Computed values

non-crystalline Si3N4 with surface concentrations [NH2] = 4.3 nm⁻² and [NH] = 4.3 nm⁻², etch step (*N)2(*NH)Si(NH2) + HF(g) → (*N)(*NH)SiF(NH2) + *NH (HF breaking the Si-N back bond (to *N), with a neighbouring group of the surface as the proton's relay), reacting Si initially has N nearest neighbors at 1.71, 1.71, 1.81 and 1.85 Å and loses its bond to the one at 1.85 Å, 1.16 nm² cell; r2SCAN+rVV10 (remark: its edge-sharing tetrahedra may be unusually reactive; one patch of a glass that a learned potential made; one site of one small amorphous model; the surface is metastable, as it has a lower form); length of the new Si-F bond in the product: 1.62 Å; length of the new N-H bond in the product (shorter of two): 1.01 Å; length of the new N-H bond in the product (longer of two): 1.01 Å
Si(110) with every top Si atom bearing a single F, etch step (*Si)(*SiF)2SiF + F(g) → Si-F-Si, with the radical bridging the two atoms whose bond has parted (F• breaking the Si-Si chain bond), 1.25 nm² slab cell; r2SCAN+rVV10 (remark: a structure isn't fully relaxed); length of the new Si-F bond in the product: 1.78 Å